Calculated properties

Compound  Space group  Theory  Remark  Volume [Å³/atom]
WMo₄Al  No. 2  DFT-PBEsol  -  15
AlBiO₄  No. 65  DFT-PBEsol  -  11
Li₂TlICl₂  No. 121  MACE-MPA-0 (machine-learned potential)  -  28
IrIn  No. 12  PET-OMAD-S (machine-learned potential)  -  18
PdInPb  No. 46  DFT-r2SCAN  -  22
Zr₄NiS₈  No. 12  PET-OMat-S (machine-learned potential)  -  20
Sc2TaNbO8  Immm  MACE-MPA-0 (machine-learned potential)  -  12
Pd₅Ag₂  No. 15  r²SCAN+rVV10  -  15
CuAgRhI6  R3  DFT (LDA)  -  28
Rh₂B  No. 62  DFT-PBEsol  -  11
NbSn₂Te₃SSe₂  No. 8  r²SCAN+D3(BJ)  -  29
MnPt₄Fe₅  No. 83  PET-OMat-S (machine-learned potential)  -  13
CaRuCoAs₂  No. 119  MACE-MPA-0 (machine-learned potential)  -  18
La₄PdPSe₂  No. 10  PET-OMAD-S (machine-learned potential)  -  27
SmTlSe₂  No. 166  CHGNet 0.3.0 (machine-learned potential)  -  31
Sn₂HgBi₂  No. 127  DFT-PBEsol  -  29
NbW₂Si₆  No. 139  PET-OMat-S (machine-learned potential)  -  14
Cs₂AgAuBr₂Cl₄  No. 69  MACE-MPA-0 (machine-learned potential)  -  34
Zr₂Ti₃Al₃  No. 22  DFT-r2SCAN  -  18
BaPbHfZrO₆  No. 8  DFT-PBEsol  -  14
ZrTiSi₂  No. 31  DFT-PBEsol  -  16
Ca4Au3Bi  R-3m  SOGGA  -  24
L12 Fe3Al  Pm-3m  HSE03  -  13
V₃RuTe₆  No. 148  PET-OMat-S (machine-learned potential)  not the ground state  24
Sc₂MnRh₃  No. 65  MACE-MPA-0 (machine-learned potential)  -  16
Y₃SbO₆  No. 148  SevenNet-0 (machine-learned potential)  -  16
CaOBr  C2/m  MACE-MPA-0+D3(BJ) (machine-learned potential)  -  22
FePt₂  No. 189  DFT-r2SCAN  -  14
Sc₄TaPN₄  No. 71  vdW-DF2  -  13
Zr₃Zn₄In₂  No. 12  r²SCAN+D3(BJ)-ATM  -  18
Ag₂Cu₃Al  No. 10  DFT-PBEsol  -  14
MgCdZn2S4  I-42m  r²SCAN0  -  22